DFT results

| Formula | Case | Method | Remark | ¹¹⁵In nuclear quadrupole coupling constant (C_Q) [MHz] |
|---|---|---|---|---|
| low-density a-InGaZnO4 (ρ = 4.75 g/cm³) | In atom (bonded to 5 O; 2.20 Å from the defect) at an O vacancy holding one H (charge -1; as H on metal; the missing O was bonded to 3 In; nearest metals In at 2.0 Å, In at 2.2 Å, In at 2.3 Å, Ga at 3.2 Å and Zn at 3.6 Å) | LAK on r2SCAN geometries | such values missed their lab check, which had only other elements; a learned potential made the glass; it may ionize in a larger cell; metals trap two of the electrons, and in HSE06 such forms are almost never as stable as charge +1 | 331 |